## NbPt9Sn2 (P4/mmm)
r²SCAN results
remark: metallic, and in good metals electrons carry most of the heat
bulk over shear modulus: 3.39
longitudinal sound speed: 4.23 km/s
transverse sound speed: 1.94 km/s
mean sound speed: 2.19 km/s
Debye temperature: 258 K
minimum lattice thermal conductivity: 0.71 W/(m K)

## HfTiFe2Ir2Al2 (P-4m2)
r²SCAN results
bulk over shear modulus: 1.63
longitudinal sound speed: 5.89 km/s
transverse sound speed: 3.42 km/s
mean sound speed: 3.79 km/s
Debye temperature: 470 K
minimum lattice thermal conductivity: 1.2 W/(m K)

## Pt2CuSn (I4/mmm)
r²SCAN results
remark: metallic, and in good metals electrons carry most of the heat
bulk over shear modulus: 3.39
longitudinal sound speed: 4.22 km/s
transverse sound speed: 1.94 km/s
mean sound speed: 2.19 km/s
Debye temperature: 261 K
minimum lattice thermal conductivity: 0.72 W/(m K)

## Sr4Ca (C2/m)
r²SCAN results
remark: metallic, and in good metals electrons carry most of the heat
bulk over shear modulus: 2.46
longitudinal sound speed: 2.82 km/s
transverse sound speed: 1.45 km/s
mean sound speed: 1.62 km/s
Debye temperature: 128 K
minimum lattice thermal conductivity: 0.22 W/(m K)

## Cu2Zn3Al (Fddd)
r²SCAN results
remark: metallic, and in good metals electrons carry most of the heat
bulk over shear modulus: 3.24
longitudinal sound speed: 4.74 km/s
transverse sound speed: 2.22 km/s
mean sound speed: 2.49 km/s
Debye temperature: 315 K
minimum lattice thermal conductivity: 0.92 W/(m K)

## Cs2PtC2 (P-3m1)
r²SCAN results
bulk over shear modulus: 2.41
longitudinal sound speed: 3.25 km/s
transverse sound speed: 1.68 km/s
mean sound speed: 1.88 km/s
Debye temperature: 182 K
minimum lattice thermal conductivity: 0.39 W/(m K)

## CaMnSiO4 (Cmcm)
r2SCAN+U results
bulk over shear modulus: 2.54
longitudinal sound speed: 7.22 km/s
transverse sound speed: 3.67 km/s
mean sound speed: 4.11 km/s
Debye temperature: 529 K
minimum lattice thermal conductivity: 1.5 W/(m K)

## TaNb2Rh (Ama2)
r²SCAN results
remark: metallic, and in good metals electrons carry most of the heat
bulk over shear modulus: 2.17
longitudinal sound speed: 5.59 km/s
transverse sound speed: 2.99 km/s
mean sound speed: 3.34 km/s
Debye temperature: 386 K
minimum lattice thermal conductivity: 0.97 W/(m K)

## MgRh5Al6 (Immm)
r²SCAN results
remark: metallic, and in good metals electrons carry most of the heat
bulk over shear modulus: 2.10
longitudinal sound speed: 6.40 km/s
transverse sound speed: 3.45 km/s
mean sound speed: 3.86 km/s
Debye temperature: 479 K
minimum lattice thermal conductivity: 1.3 W/(m K)

## Na3Mg2SbS6 (C2/m)
r²SCAN results
bulk over shear modulus: 1.46
longitudinal sound speed: 5.65 km/s
transverse sound speed: 3.38 km/s
mean sound speed: 3.74 km/s
Debye temperature: 409 K
minimum lattice thermal conductivity: 0.93 W/(m K)

## MnCoIr6 (P4/mmm)
r²SCAN results
remark: metallic, and in good metals electrons carry most of the heat
bulk over shear modulus: 1.67
longitudinal sound speed: 5.31 km/s
transverse sound speed: 3.06 km/s
mean sound speed: 3.40 km/s
Debye temperature: 423 K
minimum lattice thermal conductivity: 1.1 W/(m K)

## C10H10Br2Cu2N2 (P-1)
r2SCAN+rVV10 results
bulk over shear modulus: 3.02
longitudinal sound speed: 3.13 km/s
transverse sound speed: 1.50 km/s
mean sound speed: 1.69 km/s
Debye temperature: 229 K
minimum lattice thermal conductivity: 0.71 W/(m K)

## ZrMnFeP2 (I-4m2)
r²SCAN results
remark: metallic, and in good metals electrons carry most of the heat
bulk over shear modulus: 1.73
longitudinal sound speed: 7.44 km/s
transverse sound speed: 4.25 km/s
mean sound speed: 4.73 km/s
Debye temperature: 600 K
minimum lattice thermal conductivity: 1.6 W/(m K)

## Sc2VO4(AsO4) (I-4m2)
r²SCAN results
bulk over shear modulus: 2.55
longitudinal sound speed: 7.79 km/s
transverse sound speed: 3.95 km/s
mean sound speed: 4.43 km/s
Debye temperature: 582 K
minimum lattice thermal conductivity: 1.7 W/(m K)

## Ti4VCo3 (Pmmm)
r²SCAN results
remark: metallic, and in good metals electrons carry most of the heat
bulk over shear modulus: 1.78
longitudinal sound speed: 6.27 km/s
transverse sound speed: 3.55 km/s
mean sound speed: 3.95 km/s
Debye temperature: 489 K
minimum lattice thermal conductivity: 1.3 W/(m K)

## Ba2Pd3Cu (R-3m)
r²SCAN results
remark: metallic, and in good metals electrons carry most of the heat
bulk over shear modulus: 3.22
longitudinal sound speed: 3.47 km/s
transverse sound speed: 1.63 km/s
mean sound speed: 1.83 km/s
Debye temperature: 197 K
minimum lattice thermal conductivity: 0.49 W/(m K)

## Y2CuAu3Al4 (P-4m2)
r²SCAN results
remark: metallic, and in good metals electrons carry most of the heat
bulk over shear modulus: 2.93
longitudinal sound speed: 4.42 km/s
transverse sound speed: 2.14 km/s
mean sound speed: 2.41 km/s
Debye temperature: 269 K
minimum lattice thermal conductivity: 0.68 W/(m K)

## LaRhPd (Imma)
r²SCAN results
remark: metallic, and in good metals electrons carry most of the heat
bulk over shear modulus: 3.75
longitudinal sound speed: 4.20 km/s
transverse sound speed: 1.86 km/s
mean sound speed: 2.10 km/s
Debye temperature: 234 K
minimum lattice thermal conductivity: 0.62 W/(m K)

## Sc6SiSe3S2 (C2/m)
r²SCAN results
remark: metallic, and in good metals electrons carry most of the heat
bulk over shear modulus: 1.55
longitudinal sound speed: 6.27 km/s
transverse sound speed: 3.69 km/s
mean sound speed: 4.09 km/s
Debye temperature: 452 K
minimum lattice thermal conductivity: 1.0 W/(m K)

## Eu2P3O10 (Cm)
r²SCAN results
remark: metallic, and in good metals electrons carry most of the heat
bulk over shear modulus: 2.04
longitudinal sound speed: 5.25 km/s
transverse sound speed: 2.86 km/s
mean sound speed: 3.19 km/s
Debye temperature: 407 K
minimum lattice thermal conductivity: 1.1 W/(m K)

## Mn4O7 (P-1)
r2SCAN+U results
bulk over shear modulus: 2.29
longitudinal sound speed: 7.49 km/s
transverse sound speed: 3.94 km/s
mean sound speed: 4.40 km/s
Debye temperature: 608 K
minimum lattice thermal conductivity: 1.8 W/(m K)

## TbIrSi3 (I4mm)
r²SCAN results
remark: metallic, and in good metals electrons carry most of the heat
bulk over shear modulus: 2.10
longitudinal sound speed: 5.19 km/s
transverse sound speed: 2.80 km/s
mean sound speed: 3.13 km/s
Debye temperature: 361 K
minimum lattice thermal conductivity: 0.91 W/(m K)

## Y3IrIn5 (P-62m)
r²SCAN results
remark: metallic, and in good metals electrons carry most of the heat
bulk over shear modulus: 1.64
longitudinal sound speed: 4.21 km/s
transverse sound speed: 2.44 km/s
mean sound speed: 2.71 km/s
Debye temperature: 280 K
minimum lattice thermal conductivity: 0.61 W/(m K)

## Zr2Ti2SbAs (I4mm)
r²SCAN results
remark: metallic, and in good metals electrons carry most of the heat
bulk over shear modulus: 2.09
longitudinal sound speed: 5.62 km/s
transverse sound speed: 3.04 km/s
mean sound speed: 3.39 km/s
Debye temperature: 377 K
minimum lattice thermal conductivity: 0.91 W/(m K)